[LDA] Bi4NO4Cl in C2/m: ΔHf = -0.82 eV per atom
[PBEsol] LaScAl2O6 in I-42m: ΔHf = -3.32 eV per atom
[AM05] Pd2PtTi3Ge3 in Amm2, No. 38 (remark: doubtful: it includes the strain energy of another functional's geometry): ΔHf = -0.76 eV per atom
[MACE-MPA-0 (machine-learned potential)] Ge3Si in P-4m2: ΔHf = 0.01 eV per atom